DFT results

We ran HSE06 ΔSCF on r2SCAN geometries on a Zn atom (neighbours O at 1.97, 2.01 and 2.01 Å; H at 1.80 Å; nearest metal Ga at 2.78 Å; 1.8 Å from the defect) at an O vacancy holding one H (charge +1; as H on metal; the missing O was bonded to 1 In, 1 Ga and 1 Zn; nearest metals Ga at 1.8 Å, Zn at 1.9 Å, In at 2.2 Å, Zn at 3.2 Å and Ga at 3.2 Å) in amorphous InGaZnO4 generated with a cooling rate of 270 K/ps (remark: not checked against measurements; a learned potential made the glass; without the cell's charged background, about 0.2 eV higher per unit of positive charge) and found that its ΔBE(Zn 2p) relative to the Zn mean in the defect-free film is 0.43 eV.